Computed values

non-crystalline In–Ga–Zn oxide with [In]:[Ga]:[Zn] = 1:4:1, nearest metal to an H on metal at an O vacancy holding two H (charge +2) by r²SCAN ΔSCF (remark: not checked against measurements; a learned potential made the glass; some sites include a lasting rearrangement of the glass) -> Ga 2p XPS BE shift variability between sites where the probed atom is Ga (1 SD, n = 7) 0.27 eV